Computed values

[DFT-r2SCAN] (010) ZnMg3Ca surface (space group P21/m), 6.4 Å film (remark: doubtful): density of states within about 0.2 eV of the Fermi level = 0.513 states/eV per atom
[BLYP] La2BiO2 (space group I4/mmm), V substituting for La, 1 in 10: density of states within about 0.4 eV of the Fermi level = 0.288 states/eV per atom, spin polarisation near the Fermi level = 38.26 %, net spin moment of the cell = 2.039 μB, largest spin moment on one atom = 1.832 μB
[DFT-HSE06] Ti5ZrN6 (space group P4/mmm), neutral native nitrogen interstitial (N_i), 48-atom cell, from the pure elements (remark: doubtful: it includes the strain energy of another functional's geometry): formation energy = 3.10 eV
[CAM-B3LYP] Cs2ThI6 (space group P-3m1), Cl substituting for I, 1 in 18: computed widest gap near the Fermi level = 6.984 eV, computed gap between filled and empty levels = 6.984 eV
[DFT-HSE06] GaAlTl2Se4 (space group I-42m) (remark: doubtful: the cell and its end members may not have kept one structure): energy of mixing from TlGaSe2 and TlAlSe2 in the I4/mcm structure = 1.162 meV/atom
[r2SCAN+SOC] Y3PdAg2 (space group P-3m1), (11-20) surface, 5.0 Å film (remark: doubtful: it includes the strain energy of another functional's geometry): surface energy = 1.03 J/m²
[BLYP] (010) VZrS4 surface (space group Pc), 6.0 Å film (remark: doubtful: it includes the strain energy of another functional's geometry): surface energy = -0.05 J/m²
[DFT-r2SCAN] Mg3Cd3Se2Te4 (space group P3m1), V substituting for Cd (site 1 of 3), 1 in 9: substitution energy = 0.59 eV
[DFT-r2SCAN] In2TiF6 (space group C2/m): computed widest gap near the Fermi level = 1.465 eV, computed gap between filled and empty levels = 1.465 eV
[vdW-DF2] Sn8PdCuLa4 (space group Cm) (remark: doubtful: it includes the strain energy of another functional's geometry): energy of mixing from La2CuSn4 and La2PdSn4 in the Amm2 structure = -4.004 meV/atom
[DFT-HSE06] Rb3NbSe3Te (space group R3m): computed widest gap near the Fermi level = 2.605 eV, computed gap between filled and empty levels = 2.605 eV
[MACE-MPA-0 (machine-learned potential)] CaRu4Ge6 (space group I-42m), (100) surface, 9.7 Å film: surface energy = 1.56 J/m²